Computed values

Q: What does r²SCAN give for an O vacancy with 2 H atoms added near the interface between orthorhombic Hf0.5Zr0.5O2(100) and amorphous SiO2 (1.8 Å into the orthorhombic Hf0.5Zr0.5O2 from interface 1) (remark: one site in one model; a metastable level in HSE06; a nearby site is lower; a lower state of another sort isn't counted; the same calculation in HSE06 missed its lab check)?
A: The trap energy above the o-Hf0.5Zr0.5O2 valence band maximum, +2/+1 transition is 3.69 eV.

Task: estimate the HSE06 result for a missing oxygen atom near the interface of o-Hf0.5Zr0.5O2(100) on a-Al2O3 (0.1 Å into the orthorhombic Hf0.5Zr0.5O2 from interface 2, at a site bonded to 1 Al + 1 Hf + 1 Zr) (remark: one site in one model; a metastable level; this method missed its lab check).
Answer: trap energy above the o-Hf0.5Zr0.5O2 valence band maximum, +2/+1 transition 4.63 eV, adiabatic (+2/+1) trap level below the orthorhombic Hf0.5Zr0.5O2 conduction band 0.94 eV, E(+2/+1) − E_V, with E_V of amorphous Al2O3 4.15 eV, thermodynamic transition level (+2/+1), energy below the conduction band minimum of amorphous Al2O3 1.28 eV, trap energy above the o-Hf0.5Zr0.5O2 valence band maximum, +1/0 transition 3.96 eV and adiabatic (+1/0) trap level below the orthorhombic Hf0.5Zr0.5O2 conduction band 1.61 eV